{"formula": "LiF", "sg": "Fm-3m", "case": "(001) surface, 4.0 Å film", "xc": "HSE06@PBE", "EA [eV]": 0.77, "measured": "LiF (Fm-3m): electron affinity = 1 eV (nanostructure, 15 nm nanocrystalline film on Si(001), not epitaxial, (e)"}
{"formula": "(010)-oriented orthorhombic ordered Ge0.5Si0.5O2 surface", "sg": "Cmmm, #65", "case": "12.3 Å film", "xc": "HSE06@PBE", "EA [eV]": 4.93}
{"formula": "AlBN2", "sg": "P3m1", "case": "(11-20) surface, 4.3 Å film", "xc": "DFT (PBEsol)", "EA [eV]": 3.14}
{"formula": "(110)-oriented cubic indium nitride surface", "case": "14.1 Å film", "xc": "revTPSS", "EA [eV]": 4.84, "measured": "InN (P63mc): electron affinity = 5.8 eV (approximate value)"}